Computed values

When Cs2AgIrCl6 (P-3m1) is calculated with PBEsol, the volume is 29.1 Å³/atom.

We ran r2SCAN on C1 Mg1 N2 (Pnma) (at 6 gigapascals) and found that its volume is 9.9 Å³/atom.

When Ge4 Pd1 Pt1 (P4/mmm) (cell parameters taken from PtPdSn4) is calculated with PBEsol, the DOS near E_F (about ±0.2 eV) is 0.575 states/eV per atom.

We ran HSE06 on KBaSeBr (P4/mmm) (on the lattice of KBaSeCl) and found that its computed bandgap energy is 3.19 eV.